With RPA+ on r2SCAN's orbitals, we obtain for migration of the phosphorus interstitial in boron nitride (zinc-blende, 1- charge state) (remark: The r2SCAN search in the smaller supercell gave a path whose top lies 0.3 eV above this path's highest saddle in that same cell; this method missed its lab check) a migration barrier (in all three dimensions) of 5.74 eV. With DFT-r2SCAN, we obtain for CuEu [Pnma, no. 62] a magnetisation of 1.73 T and a spin polarisation at Fermi level of 28 %.